amorphous InGaZnO4 with 6.9 OH per nm², reaction O-SiH3* + H2O → O-SiH2(OH)* + H2 (co-reactant's ligand exchange; following O-H* + SiH3(NiPr2) → O-SiH3* + HNiPr2; the grafted Si is bonded to one O of the surface), 1.16 nm² cell
functional: r2SCAN+rVV10
remark: one patch of a glass that a learned potential made
transition-state interatomic distance of the Si–O bond made in the reaction: 1.75 Å
transition-state interatomic distance of the H–O bond made in the reaction: 1.07 Å
R(H-H) in the transition-state geometry, new bond: 1.77 Å
TS bond length of the shorter of the two O–H bonds that are cleaved: 0.98 Å
TS bond length of the longer of the two O–H bonds that are cleaved: 1.40 Å
TS bond length of the Si–H bond that is cleaved: 1.61 Å

OH-terminated amorphous SiO2 (4.1 OH nm⁻²), bis(ethylcyclopentadienyl)ruthenium adsorbed on a full inhibitor layer of acetic acid (bound by AcOH + OH* → C2H3O2* + H2O; 3.4 per nm²), cell footprint 1.45 nm²
functional: transition-state theory on ωB97M-V//r2SCAN+rVV10
remark: not checked against measurements; one patch of a glass that a learned potential made; the slab has a lower form; with estimated vibrations
Arrhenius activation energy of molecular desorption at 250 °C: 0.81 eV
log10 of the molecular desorption rate constant in s⁻¹ at 150 °C: 8.5
log10 of the molecular desorption rate constant in s⁻¹ at 250 °C: 10.4
log10 of the molecular desorption rate constant in s⁻¹ at 350 °C: 11.7